First-principles data

At the r2SCAN level, the C19 Sc8 Ti13 (01-11) surface (P-3, no. 147) shows a surface energy of 2.0 J/m2.
According to r2SCAN, the Al7 Cu15 Ga8 Sr1 Te32 Zn1 (110) surface (P1, no. 1) has a surface energy of 0.3 J/m2.
According to r2SCAN, the Co3 Fe13 (001) surface (P4/mmm, no. 123) has a surface energy of 2.6 J/m2.
According to PBEsol, the Co1 Ge1 H2 U1 (11-24) surface (P6_3/mmc, no. 194) has a surface energy of 1.8 J/m2.
At the r2SCAN level, the Al16 Cu12 Na1 O48 Th2 Tl1 (100) surface (F23, no. 196) (remark: may be polar) shows a surface energy of 1.8 J/m2.
At the r2SCAN level, the O12 Sc5 Tl3 (11-3) surface (P1, no. 1) shows a surface energy of 0.9 J/m2.
At the r²SCAN+D4 level, the Lu2 S6 Ta1 (0001) surface (P-31m, no. 162) shows a surface energy of 0.1 J/m2.
According to r2SCAN, the Pt3 Rh1 Sb4 (001) surface (P2/m, no. 10) has a surface energy of 0.7 J/m2.
At the r2SCAN level, the Cr2 Ni6 O9 (2-1-12) surface (P-31m, no. 162) shows a surface energy of 1.2 J/m2.
At the r²SCAN+U level, the Cr1 Mn2 O6 Sb1 (001) surface (P2_1, no. 4) shows a surface energy of 1.2 J/m2.
At the r2SCAN level, the Cr2 N7 V4 (0001) surface (P-6m2, no. 187) shows a surface energy of 2.8 J/m2.
According to r2SCAN, the Ag1 Al7 Bi1 Cu15 Ga8 Te32 (110) surface (P-4, no. 81) has a surface energy of 0.3 J/m2.
According to r²SCAN+D4, the (01-13) surface of AgTe (P-3m1) has a surface energy of 0.1 J/m2.
At the r²SCAN+rVV10 level, the As1 In1 Te1 Zn1 (20-1) surface (Cc, no. 9) shows a surface energy of 0.6 J/m2.
At the r2SCAN level, the Ni2 Pt7 (110) surface (Immm, no. 71) shows a surface energy of 1.7 J/m2.
At the r2SCAN level, the (110) surface of TlCd2O2(BO3) (P2/m) (remark: may be polar) shows a surface energy of 1.0 J/m2.
According to r2SCAN, the As8 Ga1 O32 Sc7 (112) surface (I-42m, no. 121) has a surface energy of 0.9 J/m2.
At the r²SCAN+rVV10 level, the (111) surface of HgGeSe (P21/m) (remark: perhaps lowered by a distortion) shows a surface energy of 0.4 J/m2.
At the r2SCAN level, the Gd1 P1 Si62 (10-14) surface (R3m, no. 160) (remark: may be polar) shows a surface energy of 1.4 J/m2.
According to r2SCAN, the Hf15 O32 W1 (11-2) surface (P1, no. 1) has a surface energy of 1.6 J/m2.
At the r2SCAN level, the Co6 Ti1 W1 (111) surface (Fm-3m, no. 225) shows a surface energy of 2.5 J/m2.
According to r2SCAN, the Au11 Cu2 K3 (010) surface (Immm, no. 71) has a surface energy of 0.3 J/m2.
At the r2SCAN level, the (100) surface of Ra2Zr6N9 (P21/c) shows a surface energy of 0.3 J/m2.
At the r2SCAN level, the Fe8 Sc3 Ta1 (102) surface (P-4m2, no. 115) shows a surface energy of 2.4 J/m2.